First-principles data

## Nb₃W [Fm3̄m], tantalum incorporated on the tungsten sublattice (Ta_W), 1 of 8 replaced
DFT-PBE results
near-Fermi-level density of states (DOS, window half-width ≈ 0.4 eV): 1.085 states/eV per atom

## TaMoS2Se2 [P3m1], under -1.5% of biaxial strain in the (0001) plane
r²SCAN+rVV10 results
remark: doubtful: the average over energy may be far from the value at the Fermi level itself, and can even change the other way
near-Fermi-level density of states (DOS, window half-width ≈ 0.4 eV): 0.337 states/eV per atom

## C15 NbCr₂, neutral niobium vacancy (V_Nb), 24-site supercell
DFT-r2SCAN results
remark: doubtful
near-Fermi-level density of states (DOS, window half-width ≈ 0.4 eV): 0.807 states/eV per atom

## LaPd2Ge2 [I4/mmm], Ga substituting for Ge, 10% Ga
DFT-r2SCAN results
near-Fermi-level density of states (DOS, window half-width ≈ 0.4 eV): 0.562 states/eV per atom

## ZrSnTe₄ [P3̄m1]
DFT (LDA) results
near-Fermi-level density of states (DOS, window half-width ≈ 0.4 eV): 0.427 states/eV per atom

## Sn2S3Te [P3m1]
DFT (LDA) results
near-Fermi-level density of states (DOS, window half-width ≈ 0.4 eV): 0.276 states/eV per atom

## Ti2CN [R-3m]
vdW-DF-C09 results
near-Fermi-level density of states (DOS, window half-width ≈ 0.4 eV): 0.301 states/eV per atom

## CSi₃ [R3̄m], phosphorus incorporated on the carbon sublattice (P_C), 1 of 8 replaced
DFT-PBE results
near-Fermi-level density of states (DOS, window half-width ≈ 0.4 eV): 0.178 states/eV per atom